First-principles data

Compound  System  Theory  Remark  Energy of the heaped or upright form less the flat-lying form [eV]
Rh_3 on TiN(111) whose next N layer is fully replaced by O  unreacted with the surface  r2SCAN+rVV10  this method missed its lab check; rests on an intact structure that is metastable against reacting with the surface; an idealized termination  0.43
a 4-atom Pt cluster on bare α-Al2O3(0001)  unreacted with the surface  rev-vdW-DF2  the same calculation in r2SCAN+rVV10 missed its lab check; the flat form isn't level  0.56
3 Sb atoms clustered on an α-cristobalite SiO2(101) surface having 4.9 single surface hydroxyls (one OH per Si) per nm²  unreacted with the surface  PBEsol  the same calculation in r2SCAN+rVV10 missed its lab check; the flat form isn't level  0.06
a 5-atom Pd cluster on Ru(0001), with a quarter layer of O in hcp hollows (2×2)  unreacted with the surface  r2SCAN+rVV10  this method missed its lab check; a larger cell may hold a lower, longer shape; rests on an intact structure that is metastable against reacting with the surface; the slab's magnetism may be an artefact  1.14
a 2-atom Cu cluster on Si(110), with one H on each top Si atom  unreacted with the surface  HSE06+D3(BJ)//r2SCAN+rVV10  the same calculation in r2SCAN+rVV10 missed its lab check; rests on an intact structure that is metastable against reacting with the surface  0.19